| Compound | Space group | Theory | Average distance from Ga to its 3 nearest neighbors [Å] | Average distance from Al to its 3 nearest neighbors [Å] |
|---|---|---|---|---|
| AlAsGaIn2N3 | Cm, No. 8 | DFT-r2SCAN | 1.999 | 1.951 |